1. AlN in P63mc, ordered alloy with Si on 1 of 8 Al sites, wurtzite structure, neutral Al7SiN8 cell of symmetry P3m1, in tension along [0001], other stresses relaxed: RPBE Cauchy stress at 12.5% tensile strain 26.2 GPa, Cauchy stress at 13.1% tensile strain 25.9 GPa, Cauchy stress at 13.8% tensile strain 24.5 GPa, Cauchy stress at 15% tensile strain 21.5 GPa